Task: estimate the DFT-r2SCAN result for Mg_i in amorphous Ru50Zr50 (largest-void insertion with ionic relaxation, mean of the per-site values) (remark: a learned potential made the glass).
Answer: Bader charge of Mg (at the easiest hop's saddle) 1.44 e, Bader volume of Mg (at the easiest hop's saddle) 6.5 Å³, magnetic moment of Mg (at the easiest hop's saddle) 0 μB and distance from Mg to its nearest atom (at the easiest hop's saddle) 2.53 Å

Q: What does DFT-r2SCAN give for the Mg–Si complex (Mg_Al–Si_Al) in rhombohedral LaAlO3 (charge 0, atom: Mg with 6 O at 1.99 to 2.06 Å, part of the defect)?
A: The Bader charge of Mg (ground state) is 1.66 e.